When interstitial Si near the interface of HfO2/SiO2 on Si(001) (1.7 Å into the amorphous SiO2 from interface 2, the first interface of SiO2 with HfO2, bonded to 2 O at charge +2, bonded to 3 O + 1 Si at charge 0) is calculated with HISS (remark: one site in one model; shallow levels aren't counted; includes a wider rearrangement of the stack), the thermodynamically stable charge state with the Fermi level at the Si valence band maximum is 2 e and the equilibrium charge state at E$_{F}$ = E$_{C}$ in Si is 1 e. When the reaction Ga(NMe2)* + F* + Ga(NMe2)3(g) → Ga(NMe2)2* + GaF(NMe2)2(g) at a top Ga atom (originally bonded to 6 F) on GaF$_{3}$(01$\bar{1}$2) (6-fold coordinated site) (A = 2.01 nm² per surface cell) is calculated with r2SCAN+rVV10 (remark: not checked against measurements; a state may be metastable), the reaction energy of ligand uptake is -0.33 eV. When the reaction Cu(iPr-amd)* → Cu* + iPr-amd* on Al-terminated θ-CuAl2(001) precovered with 1.1 iPr-amd per nm² (1.83 nm² cell, iPr-amd: N,N'-diisopropylacetamidinate) is calculated with harmonic transition-state theory on rev-vdW-DF2 (remark: this method missed its lab check on clean surfaces' barriers; the barrier may be too high, as the path starts above the reactants' lowest state; the saddle has no imaginary mode on a rigid slab; the surface itself rearranges; the layer rearranges into a higher form than its reference, and a lower one may exist; may be too fast, as any rise to the separated fragments isn't counted), the log10 of the rate constant of the forward reaction in s⁻¹ at 200 °C is 1.9, the log10 of the rate constant of the forward reaction in s⁻¹ at 300 °C is 3.9, the log10 of the rate constant of the forward reaction in s⁻¹ at 400 °C is 5.4 and the log10 of the reactive sticking probability at 300 °C, assuming no blocking by the layer is 0.0. We ran ωB97X-D3(BJ) on the reactant complex of the gas-phase oxidative addition NbCp(CO)3 + CH3OH → NbH(CH3O)Cp(CO)3 (singlet state) and found that its molar entropy at 298 K and 1 bar referenced to the isolated reactants is -160.2 J/(mol K) and its Hirshfeld charge of the first reactant fragment is -0.21 e. When a tungsten dopant on an aluminum site (WAl) in wurtzite AlN (space group #186) (charge +2, spin 1/2, about Cs symmetry, nucleus: Al with 4 N at 1.87 to 1.96 Å, 3.23 Å from the atom with the most spin) is calculated with r2SCAN on HSE06 geometries, the ²⁷Al C$_{Q}$ is 6.02 MHz and the spin-up minus spin-down electron count in the atom's Voronoi cell is 0.013 electrons. We ran r2SCAN on HSE06 geometries on a lithium dopant on a gallium site adjacent to a calcium dopant on a gallium site (LiGa–CaGa) in wurtzite GaN (space group #186) (charge -2, spin 1/2, about Cs symmetry, nucleus: Ga with 4 N at 1.90 to 1.96 Å, 1.9 Å from the atom with the most spin, mean of 2 alike) (remark: the isotropic part lacks core polarization; in a test radical the isotropic part was over 25% off the all-electron value) and found that its ⁶⁹Ga isotropic hyperfine coupling is -104 MHz and its b(⁶⁹Ga) (axial hf term, A∥ = a + 2b) is -1.72 MHz. We ran r2SCAN+rVV10 on the band of the bend of OH bonded to Si (mixed with the Si-O stretch of OH bonded to Si; motion of the slab's own bonds; the lower in wavenumber of 2 such; one mode per cell) at the reacting site after the step O-Ru(C5H5)* + H2O → O-Ru(OH)* + CpH (earlier: RuCp2 binds at O-H and loses Cp as CpH) on hydroxylated α-cristobalite SiO$_{2}$(101) (single silanols, 4.9 OH/nm²) (A$_{cell}$ = 1.6 nm²) (remark: the product may have lower forms) and found that its proportion of the band due to the named motion is 55 %. When a shorted capacitor of wurtzite Al0.67Sc0.33N (0001) between Pt(111) electrodes (8 cation planes thick, ordered alloy with zigzag chains of the rarer cation, fcc Pt strained to fit the film, abrupt single-domain model, polarized from bottom to top, with one added N atom in the layer of cation plane 3 from the bottom, one per 55 Å², neutral cell, planes counted from the interface that the polarization points away from) is calculated with r2SCAN+rVV10 (remark: not checked against measurements), the DOS at the Fermi level in cation layer 7 is 0.011 per eV per cation and the DOS at the Fermi level in cation layer 8 is 0.017 per eV per cation. We ran ωB97M-V//r2SCAN+rVV10 on the reaction O-SiMe3* + WF6 → O-WF5* + SiMe3F (inhibitor's displacement; following O-H* + SiMe3(NMe2) → O-SiMe3* + HNMe2; the grafted Si is bonded to one O of the surface) on α-phase Al$_{2}$O$_{3}$(0001) surface after hydroxylation, with an areal density of bridging OH of 15.3 nm⁻² (lateral cell area of 1.37 nm²) (remark: not checked against measurements; other bonds change too) and found that its reaction energy with both reactants and products at infinite separation is -1.02 eV. When the reaction C-H* + ZnEt2 → C-ZnEt* + C2H6 (ligand exchange on a hydrogen-ended surface) on diamond(111) covered by a monolayer of H, one per top C atom (lateral cell area of 0.88 nm²) is calculated with ωB97M-V//r2SCAN+rVV10 (remark: not checked against measurements), the transition-state energy relative to the adsorbed state is 2.94 eV, the energy of the transition state above the separated reactants is 2.38 eV, the reverse barrier from the adsorbed products is 2.89 eV and the E$_{a}$,overall incl. desorption (largest energy increase from any state to a later one) is 2.94 eV. We ran r2SCAN+rVV10 on (0001)-oriented wurtzite AlN between short-circuited titanium-terminated TiN(111) electrodes (8 cation planes thick, rock-salt TiN strained to fit the film, abrupt single-domain model, with 2/3 N added for each outermost cation at its top interface, polarized away from the top interface) (remark: not checked against measurements; an electrode reconstructed) and found that its out-of-plane zero-field polarization of the structure at the film center, relative to the layered hexagonal phase is 133.4 μC cm⁻², its mid-film electric displacement is 131.9 μC cm⁻² and its mid-film strain along the film normal, referenced to bulk with identical in-plane lattice constants is -0.2 %. We ran r2SCAN+rVV10 on rev-vdW-DF2 geometries on an ordered monolayer of the thiol C6H6S (R-SH → RS* + H*, R = phenyl, H* on a surface anion) on bare rutile TiO$_{2}$(110) (remark: not checked against measurements; sensitive to the slab's thickness; a small difference, which magnifies errors; at one density or more, not every molecule is bonded to the surface; at one density or more, protons moved, so the layer isn't quite the equation's product) and found that its reaction energy per additional molecule as coverage goes from 3.49 to 5.23 nm⁻² (negative if favourable) is -0.6 eV. We ran RPBE//r2SCAN+rVV10 on the etch step *OH + *OH → *O + H2O(g) (H2O forming from OH and a neighbouring OH; once the site has reacted with 2 HBr) on bare rutile SnO2(110) (1.29 nm² cell) (remark: not checked against measurements; a higher saddle may lie on the way; includes a rearrangement after desorption; sensitive to the slab's thickness; the initial surface may have a lower form) and found that its effective activation energy E$_{a}$,eff (largest rise from any state to any subsequent state, desorption included) is 2.07 eV. We ran r2SCAN meta-GGA on O interstitial near the amorphous Al$_{2}$O$_{3}$/amorphous SiO$_{2}$ interface (site 2.0 Å deep on the a-Al$_{2}$O$_{3}$ side of interface 1, coordination 1 Al + 1 O for q = +1, 3 Al for q = -2, E$_{F}$ at the a-Al$_{2}$O$_{3}$ VBM, chemical potential from molecular O$_{2}$) (remark: one site in one model; includes a wider rearrangement of the stack; not converged with the cell's size; its depth differs with its charge; not checked against measurements) and found that its formation energy for a defect charge of -1 is 0.88 eV and its formation energy for a defect charge of -2 is 1.65 eV. When an O vacancy near the interface of Hf0.5Zr0.5O2/SiO2 on Si(001) (0.2 Å into the Si from interface 4, the lower (001) face of Si against SiO2, at a site bonded to 2 Si) is calculated with TASK (remark: one site in one model; shallow levels aren't counted), the equilibrium charge state for any Fermi level position in the Si gap is 0.00 e. We ran r2SCAN+rVV10 on the reaction As4(g) → As4* (adsorption of a growth species) on clean (111)A surface of GaAs with 2×2 reconstruction (lateral cell area of 1.66 nm²) (remark: not checked against measurements) and found that its adsorption energy E$_{ad}$ (more negative means stronger binding) is -0.63 eV.